Calculated properties

CuGeSr (I4₁md, tetragonal) by HSEsol => N(E) within ~0.2 eV of E_F 0.361 states/eV per atom
ZrCoGe (Pnma), (010) surface, 5.8 Å film by optPBE-vdW => N(E) within ~0.2 eV of E_F 0.783 states/eV per atom
Rh4Cu (I4/m), (110) surface, 4.2 Å film by HSE06 => N(E) within ~0.2 eV of E_F 1.191 states/eV per atom
(101̄0)-oriented AlAu₄MgZn₂ surface (R3̄m, rhombohedral), 3.9 Å film by r2SCAN => N(E) within ~0.2 eV of E_F 0.305 states/eV per atom
(110)-oriented CoCu₃Ni surface (I4mm, tetragonal), 3.5 Å film by r2SCAN => N(E) within ~0.2 eV of E_F 0.717 states/eV per atom, spin polarization around the Fermi energy -54.52 %, largest atomic spin magnetic moment 2.052 Bohr magnetons
Ta2W (I4/mmm) by r2SCAN+SOC => N(E) within ~0.2 eV of E_F 0.908 states/eV per atom, mean Fermi velocity ⟨v_F⟩ 5.206 10⁵ m/s
(100)-oriented Cu₂Hf₂Pd surface (P4/mbm, tetragonal), 13.6 Å film by HSE06 => N(E) within ~0.2 eV of E_F 0.614 states/eV per atom
(112̄0)-oriented Co₂Ru₅ surface (R3̄m, rhombohedral), 4.0 Å film by r2SCAN => N(E) within ~0.2 eV of E_F 1.167 states/eV per atom, spin polarization around the Fermi energy -26.07 %, largest atomic spin magnetic moment 2.030 Bohr magnetons
(010)-oriented AuFeSb₄ surface (P2₁/c, monoclinic), 12.8 Å film by PBEsol => N(E) within ~0.2 eV of E_F 0.480 states/eV per atom, spin polarization around the Fermi energy 2.70 %, largest atomic spin magnetic moment 1.014 Bohr magnetons
Bi₂Sr₆Zn (P6̄2m, hexagonal) by HSE12 => N(E) within ~0.2 eV of E_F 0.414 states/eV per atom
TiRhGe (P63/mmc), (11-20) surface, 8.6 Å film by r2SCAN => N(E) within ~0.2 eV of E_F 0.778 states/eV per atom
GeRu₂SiY (I4mm, tetragonal) by r2SCAN => N(E) within ~0.2 eV of E_F 0.466 states/eV per atom